DFT results

r²SCAN+U+rVV10 predicts that CuV(PO4)2(001) in P-1, triclinic has a γ_surf of 0.83 J m-2.
r²SCAN+rVV10 gives the (111) surface of TiIr in Pm-3m a γ_surf of 2.00 J m-2.